First-principles data

Q: What does PET-OMAD-S (machine-learned potential) give for the (112̄0) facet of GaAlNAs (R3m, No. 160) (slab thickness = 7.0 Å)?
A: The surface energy is 0.2 J/m2.

Q: What does PBE give for the (001) surface of α-MgH2 (P42/mnm) (6.0 Å film)?
A: The surface energy is 0.6 J/m2.